1. InN$_3$Sc$_2$ (C2/m, #12), neutral scandium-site vacancy (site 2 of 3), pure-element reservoirs, 24-atom supercell: MACE-MPA-0 (machine-learned potential) defect formation energy 6.9 eV
2. (0 0 1) Na$_2$O$_4$S-V surface, d$_{slab}$ = 15.4 Å: HSE06@PBE calculated band gap 6.7 eV
3. B2 AlCo (Pm-3m): PBEsol (remark: doubtful: the cell and its end members may not have kept one structure) energy of mixing from Al and Co in the Fm-3m structure -618.1 meV/atom
4. (1 0 0) RuS$_2$ surface (Pnnm, #58), d$_{slab}$ = 9.0 Å: PBEsol surface energy 2.0 J/m²
5. Mo$_2$NbW (Cmm2, #35), neutral molybdenum-site vacancy (8-fold site), pure-element reservoirs, 36-atom supercell: PBE defect formation energy 3.5 eV
6. GeSn$_3$ (P$\bar{4}$m2, #115): r2SCAN+rVV10 calculated band gap 0.0 eV
7. Ga$_8$S$_3$Se$_5$, nanosheet: HSE03 (remark: doubtful) electron affinity 3.7 eV
8. (1 0 0) NbSi$_4$W surface (C2/m, #12), d$_{slab}$ = 12.0 Å: PBEsol density of states within about 0.2 eV of the Fermi level 0.534 states/eV per atom